Computed values

Compound; Case; Theory; Remark; Result
amorphous In-Ga-Zn oxide (In:Ga:Zn = 5:1:6); "O atom (bonded to 1 In and 2 Ga; 3.41 Å from the defect) at an O vacancy holding one H (charge -1; as H on metal; the missing O was bonded to 2 In and 2 Zn; nearest metals Zn at 2.0 Å, Zn at 2.1 Å, In at 2.1 Å, In at 2.3 Å and In at 3.7 Å)"; LAK on r2SCAN geometries; "such values missed their lab check; a learned potential made the glass; metals trap two of the electrons, and in HSE06 such forms are almost never as stable as charge +1; includes a lasting rearrangement of the glass"; quadrupole coupling C_Q of ¹⁷O 5.48 MHz
InGaZnO4 in a low-density amorphous state at 5.53 g/cm³; "O atom (bonded to 2 In, 1 Ga and 1 Zn; 3.41 Å from the defect) at an O vacancy (charge 0; the missing O was bonded to 3 In and 1 Ga; nearest metals In at 1.7 Å, Ga at 1.8 Å, In at 2.4 Å, In at 2.6 Å and Zn at 3.3 Å)"; HSE06 on r2SCAN geometries; "such values missed their lab check; a learned potential made the glass; the sign means little, as η is near 1"; quadrupole coupling C_Q of ¹⁷O 1.53 MHz
non-crystalline In–Ga–Zn oxide with [In]:[Ga]:[Zn] = 4:2:3; "O atom (bonded to 2 In, 1 Ga and 1 Zn; 3.40 Å from the defect) at interstitial H (charge -1; as H on metal; nearest metals In at 1.7 Å, In at 2.1 Å, Zn at 2.9 Å, Ga at 3.0 Å and In at 3.1 Å)"; HSE06 on r2SCAN geometries; "such values missed their lab check; a learned potential made the glass; usually not the lowest form at this charge"; quadrupole coupling C_Q of ¹⁷O -2.61 MHz
amorphous Ga2O3; "O atom (bonded to 3 Ga; 2.40 Å from the defect) at an O vacancy (charge 0; the missing O was bonded to 4 Ga; nearest metals Ga at 1.4 Å, Ga at 2.0 Å, Ga at 2.1 Å, Ga at 2.2 Å and Ga at 3.4 Å)"; r2SCAN; "such values missed their lab check; a learned potential made the glass"; "quadrupole coupling C_Q of ¹⁷O 4.71 MHz; field-gradient asymmetry η 0.88"
non-crystalline In–Ga–Zn oxide with [In]:[Ga]:[Zn] = 2:1:2; "O atom (bonded to 3 In; 2.73 Å from the defect) at interstitial H (charge +1; as a hydroxyl; nearest metals Ga at 2.3 Å, Ga at 2.3 Å, Zn at 2.7 Å, In at 2.8 Å and Zn at 3.0 Å)"; HSE06 on r2SCAN geometries; "such values missed their lab check; a learned potential made the glass"; quadrupole coupling C_Q of ¹⁷O 6.01 MHz
non-crystalline In–Ga–Zn oxide with [In]:[Ga]:[Zn] = 3:1:2; "O atom (bonded to 2 In, 1 Ga and 1 Zn; 3.50 Å from the defect) at an O vacancy (charge 0; the missing O was bonded to 2 In and 1 Ga; nearest metals In at 1.7 Å, In at 1.9 Å, Ga at 2.3 Å, In at 3.3 Å and In at 3.7 Å)"; HSE06 on r2SCAN geometries; "such values missed their lab check; a learned potential made the glass; it may ionize in a larger cell"; quadrupole coupling C_Q of ¹⁷O 1.37 MHz
amorphous In-Ga-Zn oxide (In:Ga:Zn = 1:3:2); O atom (bonded to 1 Ga and 3 Zn at 1.86 to 2.07 Å), defect-free, quenched sample 5; LAK on r2SCAN geometries; "such values missed their lab check; a learned potential made the glass"; quadrupole coupling C_Q of ¹⁷O -2.88 MHz
a-In-Ga-O (cation ratio In:Ga = 1:2); "O atom (bonded to 1 In and 2 Ga; 3.32 Å from the defect) at an O vacancy (charge +2; the missing O was bonded to 4 In; nearest metals In at 2.0 Å, In at 2.2 Å, In at 2.5 Å, Ga at 3.2 Å and In at 3.5 Å)"; HSE06 on r2SCAN geometries; "such values missed their lab check; a learned potential made the glass; includes a lasting rearrangement of the glass; the sign means little, as η is near 1"; quadrupole coupling C_Q of ¹⁷O 4.49 MHz
a-In-Ga-O (cation ratio In:Ga = 2:1); "O atom (bonded to 2 In and 1 Ga; to 3 In and 1 Ga without the defect; 2.78 Å from the defect) at an O vacancy holding one H (charge -1; as H on metal; the missing O was bonded to 3 In and 1 Ga; nearest metals In at 1.7 Å, Ga at 2.2 Å, In at 2.2 Å, Ga at 2.5 Å and Ga at 3.5 Å)"; r2SCAN; "such values missed their lab check; a learned potential made the glass; metals trap two of the electrons, and in HSE06 such forms are almost never as stable as charge +1"; "quadrupole coupling C_Q of ¹⁷O 4.47 MHz; field-gradient asymmetry η 0.57"
amorphous In-Ga-Zn oxide (In:Ga:Zn = 3:1:1); "O atom (bonded to 3 In and 1 Zn; 3.93 Å from the defect) at interstitial H (charge -1; as a hydroxyl; nearest metals In at 2.5 Å, Zn at 2.7 Å, In at 2.7 Å, In at 2.8 Å and Zn at 3.1 Å)"; r2SCAN; "such values missed their lab check; a learned potential made the glass; it may ionize in a larger cell; metals trap two of the electrons, and in HSE06 such forms are almost never as stable as charge +1; the sign means little, as η is near 1"; "quadrupole coupling C_Q of ¹⁷O 2.01 MHz; field-gradient asymmetry η 0.95"
non-crystalline In–Ga–Zn oxide with [In]:[Ga]:[Zn] = 1:1:4; "O atom (bonded to 1 Ga and 2 Zn; 3.57 Å from the defect) at interstitial H (charge -1; as a hydroxyl; nearest metals Zn at 2.4 Å, Zn at 2.6 Å, Zn at 2.6 Å, Ga at 2.7 Å and In at 2.7 Å)"; LAK on r2SCAN geometries; "such values missed their lab check; a learned potential made the glass; the structure isn't a minimum in HSE06; it may ionize in a larger cell; metals trap two of the electrons, and in HSE06 such forms are almost never as stable as charge +1"; quadrupole coupling C_Q of ¹⁷O 4.64 MHz
non-crystalline In–Ga–Zn oxide with [In]:[Ga]:[Zn] = 5:1:3; "O atom (bonded to 2 In and 3 Zn; 2.96 Å from the defect) at an O vacancy holding one H (charge +1; as H on metal; the missing O was bonded to 3 In and 1 Zn; nearest metals In at 2.0 Å, In at 2.4 Å, In at 2.5 Å, Zn at 2.9 Å and In at 3.4 Å)"; HSE06 on r2SCAN geometries; "such values missed their lab check; a learned potential made the glass; the structure isn't a minimum in HSE06"; quadrupole coupling C_Q of ¹⁷O -1.87 MHz
a-In-Zn-O (cation ratio In:Zn = 1:2); "O atom (of a hydroxyl; neighbours In at 2.24 Å (which has 6 O), In at 2.26 Å (6 O), In at 2.28 Å (3 O); H at 1.005 Å; 1.0 Å from the defect) at interstitial H (charge -1; as a hydroxyl; nearest metals In at 2.6 Å, Zn at 2.7 Å, In at 2.8 Å, Zn at 2.8 Å and Zn at 2.9 Å)"; r2SCAN; "such values missed their lab check; a learned potential made the glass; metals trap two of the electrons, and in HSE06 such forms are almost never as stable as charge +1; includes a lasting rearrangement of the glass"; "quadrupole coupling C_Q of ¹⁷O -4.07 MHz; field-gradient asymmetry η 0.27"
a-Ga-Zn-O (cation ratio Ga:Zn = 1:2); O atom (bonded to 4 Zn at 1.94 to 2.06 Å), pristine, quenched model 2; LAK on r2SCAN geometries; "such values missed their lab check; a learned potential made the glass"; quadrupole coupling C_Q of ¹⁷O -2.19 MHz
a-Ga-Zn-O (cation ratio Ga:Zn = 2:1); "O atom (bonded to 3 Ga; 2.69 Å from the defect) at an O vacancy (charge +2; the missing O was bonded to 2 Ga and 1 Zn; nearest metals Zn at 2.6 Å, Ga at 2.9 Å, Ga at 3.0 Å, Ga at 3.1 Å and Ga at 3.2 Å)"; LAK on r2SCAN geometries; "such values missed their lab check; a learned potential made the glass"; quadrupole coupling C_Q of ¹⁷O 5.25 MHz
non-crystalline In–Ga–Zn oxide with [In]:[Ga]:[Zn] = 1:2:1; "O atom (bonded to 1 In, 2 Ga and 1 Zn; 3.14 Å from the defect) at an O vacancy (charge 0; the missing O was bonded to 1 In, 2 Ga and 1 Zn; nearest metals In at 1.4 Å, Ga at 1.8 Å, Zn at 2.5 Å, Ga at 2.5 Å and Ga at 3.5 Å)"; r2SCAN; "such values missed their lab check; a learned potential made the glass"; "quadrupole coupling C_Q of ¹⁷O -1.40 MHz; field-gradient asymmetry η 0.35"